First-principles data

RuCl4 on Al-terminated RuAl(100) with 14.9 preadsorbed Al atoms per nm², 1.07 nm² cell by rev-vdW-DF2 (remark: an adsorbed state may be short-lived; the layer is metastable) => minimum adsorbate–surface Ru–Al distance 2.52 Å, minimum adsorbate–surface Cl–Al distance 2.24 Å, longest intra-adsorbate Ru-Cl bond length 2.45 Å
Ga1 N1, Mn–Mg defect pair (Mn_Ga–Mg_Ga), charge +1, spin 1, about Cs symmetry, nucleus: Ga with 4 N at 1.89 to 2.06 Å, 3.24 Å from the atom with the most spin, mean of 2 alike by DD-PBE0 on HSE06 geometries => ⁶⁹Ga quadrupolar coupling constant C_Q 31.0 MHz, N↑ − N↓ in the atom's Voronoi cell 0.008 electrons
elementary step CH3CH(CH3)OH* → CH3CH(CH3)O* + H* on C6H6-covered Mo(110) with 1.7 preadsorbed C6H6 per nm², 1.75 nm² cell by harmonic transition-state theory on rev-vdW-DF2 (remark: this method missed its lab check on clean surfaces' barriers; may be too fast, as any rise to the separated fragments isn't counted) => log10 of the forward rate coefficient in s⁻¹ at 200 °C 12.7, log10 of the forward rate coefficient in s⁻¹ at 300 °C 12.8, log10 of the forward rate coefficient in s⁻¹ at 400 °C 12.8
cubic Y2O3, N–F defect pair (N_O–F_O), charge -1, spin 1/2, about C1 symmetry, nucleus: O with 4 Y at 2.21 to 2.29 Å, 2.25 Å from the atom with the most spin by HSE06 (remark: this charge is never the stable one) => smallest-magnitude principal value of the ¹⁷O hyperfine tensor -10.6 MHz, ¹⁷O A-tensor eigenvalue of intermediate magnitude -11.0 MHz, oxygen-17 hyperfine interaction tensor eigenvalue farthest from zero -21.7 MHz, core-polarisation term of the isotropic ¹⁷O HFCC 2.30 MHz
[Mn(C4H5O6)(H2O)4]⁺ = [Mn(C4H4O6)(H2O)3] + H2O + H⁺ (aqueous), ligand, in any protonation state: L-tartrate by ωB97M-V/SMD//B3LYP-D4 with no outer waters and a literature proton hydration energy (remark: this method missed its lab check; the method's mean absolute error on like measurements is 4.1 log units) => acidity constant pK_a at 25 °C -1.1, standard Gibbs free energy change for the reaction at 25 °C -6.2 kJ/mol
elementary step HCOOH* → COOH* + H* on C2H5-covered Ru(10-15) with 5.9 preadsorbed C2H5 per nm², 1.35 nm² cell by optB88-vdW//rev-vdW-DF2 (remark: the same calculation in rev-vdW-DF2 missed its lab check on clean surfaces' barriers; the layer has a lower arrangement that the search missed; the search may have missed a lower arrangement of the layer; the clean surface's value is doubtful) => TS energy shift, covered minus clean surface, gas-referenced 1.41 eV
alpha-Al2O3, Cd-on-Al substitution (Cd_Al), charge +1, spin 1, about C3 symmetry, nucleus: Al with 6 O at 1.82 to 1.96 Å, 1.9 Å from the atom with the most spin, mean of 3 alike by DD-PBE0 on HSE06 geometries (remark: the isotropic part lacks core polarization) => isotropic component of the aluminum-27 hyperfine interaction -6.53 MHz, b(²⁷Al) = (A_∥ − A_iso)/2 -0.25 MHz
Si1 Ti1 in Pnma, #62, antisite disorder, long-range order parameter 0.75, where 1 is ordered and 0 random, begun with parallel moments, atoms at rest, averaged over directions by LDA + Kubo-Greenwood on PBEsol geometries (remark: not checked against measurements; may be somewhat high, as the method gives the perfect crystal a resistivity too; the host has few or slow carriers, so it may be off severalfold; the lattice partly rebuilt itself on relaxing; a cell changed shape, which a film might not allow; relaxed without spin) => residual electrical resistivity of the up-spin subband alone (initial moments taken as spin up) 370 micro-ohm cm, single-spin-channel residual resistivity ρ_0 (spin antiparallel to the initial magnetisation) 370 micro-ohm cm